First-principles data

Y₂Pd₄InSn (space group P3̄m1) | r2SCAN meta-GGA | density of states at the Fermi level with spin-orbit coupling 0.56 per eV per atom
Sr₄N₂ClF (space group R3̄m) | r2SCAN shifted to the HSE06 gap | long-wavelength refractive index 2.06 | ε_inf 4.24 | n at 589 nm 2.18 | static electronic birefringence 0.015 | birefringence at 589 nm 0.006 | constringence 9.2
BaPuCl₆ (space group R3̄) | HSE06 hybrid DFT | calculated direct gap Eg^dir 2.93 eV
SrNi₄P₃ (space group P4/mmm) | r2SCAN meta-GGA | bulk modulus B0 111 GPa
BaTaP (space group P4/nmm) | r2SCAN+rVV10 | barium 5d density of states at the Fermi energy per eV per barium atom 0.40 | tantalum 5d density of states at the Fermi energy per eV per tantalum atom 0.27 | phosphorus 3p density of states at the Fermi energy per eV per phosphorus atom 0.040
CeAgAsO (space group P4/nmm) | r2SCAN meta-GGA | interband imaginary permittivity ε″ at 0.5 eV 19 | interband imaginary permittivity ε″ at 0.75 eV 33 | interband imaginary permittivity ε″ at 1 eV 38 | interband imaginary permittivity ε″ at 1.25 eV 33 | interband imaginary permittivity ε″ at 1.5 eV 24 | interband imaginary permittivity ε″ at 2 eV 6.8
Y₁₂Cu₅Sn (space group Immm) | r2SCAN meta-GGA | calculated band gap in the presence of spin-orbit coupling 0.00 eV
magnesium diselenite (space group Pbcn) | r2SCAN meta-GGA | elastic stiffness C44 36.0 GPa | elastic stiffness C55 55.6 GPa | elastic stiffness C66 40.6 GPa
HfMn4Sn (space group F-43m) | r2SCAN meta-GGA | mean Bader charge on hafnium atoms 1.29 e | mean Bader charge on manganese atoms -0.21 e | mean Bader charge on tin atoms -0.45 e
Cu₂SbCl₆ (space group C2) | r2SCAN+U+rVV10 | mean Bader charge on copper atoms 0.82 e | mean Bader charge on antimony atoms 1.68 e | mean Bader charge on chlorine atoms -0.55 e
Na₂MgMoO₄ (space group P2/m) | r2SCAN+U | me* along b 3.2 m₀ | electron mass parallel to the c-axis 4.4 m₀
C₈H₁₀N₄O₄ (space group P1̄) | r2SCAN+rVV10 | cell volume per atom 8.8 A^3/atom
BaZnAl (space group Cmcm) | r2SCAN+rVV10 | unscreened Drude ħω_p 3.80 eV | minimum unscreened plasma energy over polarizations 2.70 eV | lowest-energy plasmon 9.60 eV | localized surface plasmon resonance quality factor −ε1/ε2 at 633 nm 0.25 | opaque-surface solar absorptance α_sol 45 % | T_vis of a 10 nm film 35 %
CsBeCrS₃ (space group Cmcm) | r2SCAN meta-GGA | electron mass parallel to the c-axis 0.35 m₀ | a-axis electron effective mass 6.4 m₀
hcp rhenium | r2SCAN meta-GGA | interband imaginary permittivity ε″ at 0.5 eV 83 | interband imaginary permittivity ε″ at 0.75 eV 40 | interband imaginary permittivity ε″ at 1 eV 29 | interband imaginary permittivity ε″ at 1.25 eV 23 | interband imaginary permittivity ε″ at 1.5 eV 22 | interband imaginary permittivity ε″ at 2 eV 22
TaNb₂Ga₂ (space group P4/mbm) | r2SCAN meta-GGA | distance between nearest gallium atoms 2.45 Å | shortest Nb–Ga bond length 2.61 Å | shortest Ta–Ga bond length 2.72 Å
YMgPd₄Ga₂ (space group R3̄m) | r2SCAN meta-GGA | yttrium 4d density of states at the Fermi energy per eV per yttrium atom 0.59 | palladium 4d density of states at the Fermi energy per eV per palladium atom 0.21 | gallium 4s density of states at the Fermi energy per eV per gallium atom 0.067 | gallium 4p density of states at the Fermi energy per eV per gallium atom 0.47
Eu₄Bi₃ (space group I4̄3d) | r2SCAN+rVV10 | europium 5d density of states at the Fermi energy per eV per europium atom 0.20 | europium 4f density of states at the Fermi energy per eV per europium atom 1.87 | bismuth 6s density of states at the Fermi energy per eV per bismuth atom 0.008 | bismuth 6p density of states at the Fermi energy per eV per bismuth atom 0.37
silver indium diphosphate (space group P2₁/c) | r2SCAN meta-GGA | electron m* at 10° relative to [101̄] 0.45 m₀ | me* along b 0.47 m₀ | electron m* at 6° relative to [101] 0.49 m₀
Cu6AuZn5 (space group Immm) | r2SCAN meta-GGA | elastic shear modulus 34.3 GPa | E-modulus 95.1 GPa | Poisson ratio 0.39 | ρ_calc 9.78 g/cm³ | bulk modulus (K) 140 GPa | universal anisotropy 15
PtTiF6 (space group C2/m) | r2SCAN+rVV10 | me* along b 1.5 m₀ | electron mass parallel to the c-axis 1.9 m₀
Zr2CuGa3 (space group P63/mmc) | r2SCAN meta-GGA | absolute value of eQV_zz/h at the copper nucleus 12.8 MHz | frequency of the uppermost Cu NQR line 6.38 MHz | electric field gradient Vzz at Ga 5.76 ×10²¹ V/m² | (Vxx − Vyy)/Vzz at the Ga site 0.79 | absolute value of eQV_zz/h at the gallium nucleus 23.8 MHz | frequency of the uppermost Ga NQR line 13.1 MHz
Ni₂PdPt₅ (space group P1) | r2SCAN meta-GGA | ΔEf -0.02 eV atom⁻¹
In₄GeS₄ (space group Pa3̄) | r2SCAN meta-GGA | mean atoms-in-molecules (AIM) basin volume for In 20.9 Å³ | mean atoms-in-molecules (AIM) basin volume for Ge 28.1 Å³ | mean atoms-in-molecules (AIM) basin volume for S 30.3 Å³
Ge₂AsS₂ (space group C2/m) | r2SCAN+rVV10 | mean Bader charge on germanium atoms 0.81 e | mean Bader charge on arsenic atoms -0.13 e | mean Bader charge on sulfur atoms -0.75 e
AgAlBr₃Cl (space group P1) | r2SCAN+rVV10 | energy above hull (E_hull) 12 meV per atom | cohesion energy 3.21 eV atom⁻¹ | ρ_calc 3.80 g/cm³
CuHgSCl (space group Pmma) | r2SCAN+rVV10 | absolute value of eQV_zz/h at the sulfur nucleus 15.7 MHz | frequency of the uppermost S NQR line 7.95 MHz
indium sulfide (space group I4₁md) | r2SCAN+rVV10 | mean atoms-in-molecules (AIM) basin volume for In 19.0 Å³ | mean atoms-in-molecules (AIM) basin volume for S 35.0 Å³
Cs₂TlSb₂Cl₉ (space group P3̄m1) | r2SCAN+rVV10 | electric field gradient Vzz at Cs 0.99 ×10²¹ V/m² | (Vxx − Vyy)/Vzz at the Cs site 0.00 | absolute value of eQV_zz/h at the cesium nucleus 0.082 MHz | frequency of the uppermost Cs NQR line 0.018 MHz | electric field gradient Vzz at Tl 1.03 ×10²¹ V/m² | (Vxx − Vyy)/Vzz at the Tl site 0.00
La2Ru2Si2B (space group C2/m), 99Ru Mössbauer spectrum | r2SCAN meta-GGA | Ru isomer shift relative to Ru metal -0.09 mm/s | quadrupole coupling eQV_zz at the Ru site 0.17 mm/s | electric field gradient Vzz at Ru 2.22 ×10²¹ V/m² | (Vxx − Vyy)/Vzz at the Ru site 0.75
ThCu₂P₂ (space group P3̄m1) | r2SCAN meta-GGA | elastic stiffness C11 211 GPa | elastic stiffness C12 57.3 GPa | elastic stiffness C13 72.9 GPa | elastic stiffness C33 227 GPa | elastic stiffness C44 20.1 GPa | elastic stiffness C14 11.9 GPa
Hf3Ti4As4 (space group Immm) | r2SCAN meta-GGA | ωp 2.99 eV | rms Fermi velocity ⟨v_F²⟩^(1/2) 3.50 ×10⁵ m/s | resistivity–mean free path product (ρλ) 20.1 ×10⁻¹⁶ Ω m² | minimum plasma frequency 2.68 eV | maximum plasma frequency 3.19 eV | resistivity × MFP along the best axis 16.8 ×10⁻¹⁶ Ω m²